DFT results

beta-VO(PO4) (Pnma) by DD-r2SCANH -> DD-r2SCANH minimum direct gap minus fundamental gap 0.07 eV
RbLiCu2I4 (#23) by DD-r2SCANH with spin-orbit coupling -> DD-r2SCANH minimum direct gap minus fundamental gap 0.43 eV
LaThTaO6 (#150) by DD-r2SCANH with spin-orbit coupling -> DD-r2SCANH minimum direct gap minus fundamental gap 0.03 eV
orthorhombic potassium tetrathioantimonate by DD-r2SCANH with spin-orbit coupling -> DD-r2SCANH minimum direct gap minus fundamental gap 0.00 eV
H-LaBO3 (P21/m) by DD-r2SCANH with spin-orbit coupling -> DD-r2SCANH minimum direct gap minus fundamental gap 0.29 eV
cubic perovskite LiSrF3 by DD-r2SCANH with spin-orbit coupling -> DD-r2SCANH minimum direct gap minus fundamental gap 0.03 eV
monoclinic Ba2BiSbO6 by DD-r2SCANH with spin-orbit coupling -> DD-r2SCANH minimum direct gap minus fundamental gap 1.15 eV
dipotassium peroxide (#189) by DD-r2SCANH -> DD-r2SCANH minimum direct gap minus fundamental gap 0.00 eV
BaCeF6 (#148) by DD-r2SCANH with spin-orbit coupling -> DD-r2SCANH minimum direct gap minus fundamental gap 0.00 eV
Na2HgI4 (#121) by DD-r2SCANH with spin-orbit coupling -> DD-r2SCANH minimum direct gap minus fundamental gap 0.01 eV
Cd2ZnGe3O9 (#147) by DD-r2SCANH with spin-orbit coupling -> DD-r2SCANH minimum direct gap minus fundamental gap 0.15 eV